DFT results

According to evGW0@r2SCAN, MgCu2GeSe4 (I-42m) (+3% [001] uniaxial strain) has a calculated direct band gap of 0.833 eV.
According to HSE06, MgCdZnS3 (R3m) (+2% uniaxial strain along [11-20], other dimensions held) has a calculated direct band gap of 2.805 eV.